Calculated properties

Crystal & Space group & Theory & Median energy of optical excitations [eV] \\
\hline
C$_{2}$N$_{2}$O & Cmce & rVV10 & 8.216 \\